DFT results

Crystal & Space group & System & Functional & Remark & Result & experimental value \\
\hline
CrNaSe$_2$ & No. 160 & As-for-Se substitution ($\mathrm{As_{Se}}$) (site 2 of 2), 1 out of 14 & DD-r²SCANH & - & calculated width of the largest electronic gap close to E$_F$ 0.877 eV; calculated HOMO-LUMO gap 0.000 eV; net magnetic moment of the simulation cell (spin only) 20 μB; maximum spin magnetic moment on a single atom 3.240 μB & - \\
NaSO2Br & P21/m & - & DD-r²SCANH & - & calculated width of the largest electronic gap close to E$_F$ 3.445 eV; calculated HOMO-LUMO gap 3.445 eV & - \\
Sr$_5$O$_4$ & No. 87 & - & HISS & - & calculated width of the largest electronic gap close to E$_F$ 3.164 eV; calculated HOMO-LUMO gap 0.711 eV & - \\
MgZnAl4O8 & R3m & N substituting for O (next to 2 Al, 1 Mg and 1 Zn), 1 in 16 & HSE06 & doubtful & calculated width of the largest electronic gap close to E$_F$ 2.134 eV & - \\
CsMg2Cd2As3 & Pmmm & In substituting for Cd, 1 in 8 & optB88-vdW & - & calculated width of the largest electronic gap close to E$_F$ 0.264 eV; calculated HOMO-LUMO gap 0.000 eV & - \\
K3V5O14 & P31m & Ti substituting for V (4-fold site), 1 in 10 & PBEsol & - & calculated width of the largest electronic gap close to E$_F$ 1.902 eV; calculated HOMO-LUMO gap 0.000 eV & - \\
Si$_{13}$C & No. 44 & - & HSE06 & - & calculated width of the largest electronic gap close to E$_F$ 0.466 eV; calculated HOMO-LUMO gap 0.466 eV & - \\
MgZn5S3Te3 & P3m1 & - & rSCAN & - & calculated width of the largest electronic gap close to E$_F$ 0.630 eV; calculated HOMO-LUMO gap 0.630 eV & - \\
Al$_3$Ga$_2$In$_2$P$_7$ & No. 160 & - & OFR2 & - & calculated width of the largest electronic gap close to E$_F$ 1.181 eV; calculated HOMO-LUMO gap 1.181 eV & - \\
wurtzstannite ZnCu$_2$SiSe$_4$ & - & - & HSE03 & - & calculated width of the largest electronic gap close to E$_F$ 1.495 eV; calculated HOMO-LUMO gap 1.495 eV & band gap = 2.2 eV (wurtz-stannite, 300 K, indirect) \\
SnS$_2$ & No. 141 & - & HSE06 & - & calculated width of the largest electronic gap close to E$_F$ 1.999 eV; calculated HOMO-LUMO gap 1.999 eV & SnS2 (P-3m1): band gap = 2.1 eV (n-type) \\
ordered Cd$_{0.25}$Zn$_{0.75}$S$_{0.5}$Se$_{0.5}$ & No. 6 & neutral Zn on the Cd site ($\mathrm{Zn_{Cd}}$), 32-site supercell & r²SCAN+D3(BJ)-ATM & - & calculated width of the largest electronic gap close to E$_F$ 1.928 eV; calculated HOMO-LUMO gap 1.928 eV & - \\